Computed values

Formula  Space group  System  Theory  Remark  Result
(101̄0)-oriented ordered PbSn₂S₁.₅Se₁.₅ surface  P3̄m1  3.6 Å thick film  r²SCAN+rVV10  -  calculated minimum direct band gap 0.882 eV
NaH₂I  P2₁/m  nanosheet, 2-layer slab  PET-MAD-S 1.6+D3(BJ) (machine-learned potential)  doubtful  cleavage energy 0.13 J/m^2
MgI2  R-3m  sheet, 2 layers  DFT-LDA  -  hole effective mass (harmonic mean over directions) 0.759 m0
ZnNiAs  P4/nmm  neutral antisite Zn on the Ni sublattice (ZnNi), 24-atom supercell  HSE06 hybrid DFT  -  electronic DOS in a window of about ±0.4 eV centered on the Fermi energy 0.248 states/eV per atom
Nb2V3Rh  P63/mmc  Zr substituting for Nb, 1 in 12  r²SCAN+SOC  -  electronic DOS in a window of about ±0.4 eV centered on the Fermi energy 0.982 states/eV per atom
Zr₄C₃Si  P6₃/mmc  -  r2SCAN meta-GGA  doubtful  electronic DOS in a window of about ±0.4 eV centered on the Fermi energy 0.201 states/eV per atom
NiNbHfGe₂  C2/m  -  r2SCAN meta-GGA  -  lattice constant a 9.646 Å; unit-cell edge length b 3.899 Å; c 9.458 Å
SrHN  Cmcm  -  DFT (PBEsol)  -  wavenumber of the lowest-lying optical phonon at the Brillouin zone centre (negative if imaginary) 109.0 cm^-1
AgLa₅Te₈  I4̄  neutral Te vacancy (VTe) (site 1 of 2), vs. pure elements, 28 atoms/cell  HSE06 hybrid DFT  doubtful: it includes the strain energy of another functional's geometry  E_f 2.76 eV
(1 0 0)-oriented ZnNb₄Ti₄ surface  I4/mmm  14.0 Å thick film  HSE06 hybrid DFT  -  calculated E_g 0.00 eV
GeAl₂O₄  Ama2  neutral Ge self-interstitial (Geᵢ), vs. pure elements, 42 atoms/cell  SCAN  doubtful: it includes the strain energy of another functional's geometry  E_f 4.24 eV
(1 0 0)-oriented CuIr₂Ta surface  I4/mmm  4.0 Å thick film  r2SCAN meta-GGA  -  work function φ 5.06 eV
Cr₄WTa  F4̄3m  neutral Ta vacancy (VTa), 24-atom supercell  HSE06 hybrid DFT  -  electronic DOS in a window of about ±0.4 eV centered on the Fermi energy 0.577 states/eV per atom
zincblende CdTe  -  Te-site Sn (SnTe), 1 of 16 replaced  WC  doubtful  total spin magnetic moment of the cell 0.203 μ_B; maximum local spin moment 0.070 μ_B
Ag2IrF6  P-31m  Hg substituting for Ag, 1 in 6  DFT (PBEsol)  doubtful: it relaxed to a cell whose proportions differ from the given one's by over 8%  substitution energy -0.08 eV
Ru₃FeSc₂C₂P₂  Cm  -  PET-OMat-S (machine-learned potential)  -  average volume per atom 13.4 Å³ per atom
ordered LaIr₂Ge₀.₅Si₁.₅  P4̄m2  neutral Si vacancy (VSi) (5-fold site), vs. pure elements, 30 atoms/cell  r2SCAN meta-GGA  -  E_f 3.70 eV
L12 FeNi₃  -  Fe-site Ge (GeFe), 1 of 8 replaced  r2SCAN meta-GGA  -  electronic DOS in a window of about ±0.4 eV centered on the Fermi energy 0.605 states/eV per atom; near-E_F spin polarization -52.86 %; total spin magnetic moment of the cell 38.08 μ_B; maximum local spin moment 3.217 μ_B
Mo5Si3  C2/c  Ga substituting for Si (next to 8 Mo and 2 Si), 1 in 12  OFR2  doubtful: it includes the strain energy of another functional's geometry  substitution energy 0.64 eV
(101̄0)-oriented In₂S surface  P31m  17.1 Å thick film  r2SCAN meta-GGA  -  ionization potential (IP) 4.23 eV
AuCsH₃  I4/mmm  Cs-site Ba (BaCs), 1 of 6 replaced  r2SCAN meta-GGA  -  substitution energy -0.12 eV
ordered Na₀.₂₅Li₀.₇₅AuBr₂  R3̄m  -  HSE06 hybrid DFT  -  electron effective mass 0.41 m0
(0 1 0)-oriented Mo₂WTa₂ surface  Fmm2  4.6 Å thick film  r²SCAN+SOC  -  work function φ 4.65 eV
NiPd₂Sc₃  P4/mmm  -  r²SCAN+SOC  -  electronic DOS in a window of about ±0.4 eV centered on the Fermi energy 0.641 states/eV per atom
Ni₂Pt₅Co₂Fe  P4/mmm  -  DFT (PBEsol)  -  wavenumber of the lowest-lying optical phonon at the Brillouin zone centre (negative if imaginary) 47.93 cm^-1
(1 0 0)-oriented Co₂RuTa surface  I4/mmm  9.2 Å thick film  HISS  doubtful: it includes the strain energy of another functional's geometry  surface energy γ 3.44 J/m^2
Fe₃Si  Fm3̄m  Si-site Ti (TiSi), 1 of 8 replaced  PBEsol+DMFT  -  maximum dynamically screened moment of a d shell in the paramagnetic state 2.374 μ_B; largest instantaneous d-shell magnetic moment 2.628 μ_B
ordered In₀.₆Ga₀.₄As₀.₃P₀.₅Sb₀.₂  Cm  -  MS0  -  calculated E_g 0.00 eV
(1 0 0)-oriented MgSrGe surface  Pnma  15.5 Å thick film  HSE06 hybrid DFT  -  work function φ 4.35 eV
Al₃PO₇  R3m  neutral Al vacancy (VAl), 33-atom supercell  r2SCAN meta-GGA  -  total spin magnetic moment of the cell 3 μ_B; maximum local spin moment 0.628 μ_B
Ni₃Mg  P4̄m2  neutral antisite Mg on the Ni sublattice (MgNi) (16-fold site), Mg-rich environment, 24 atoms per supercell  r2SCAN meta-GGA  -  E_f -1.32 eV
ReMnBa₂O₆  I4/mmm  -  HSE06 hybrid DFT  -  electronic DOS in a window of about ±0.4 eV centered on the Fermi energy 0.075 states/eV per atom; near-E_F spin polarization -50.15 %; maximum local spin moment 4.272 μ_B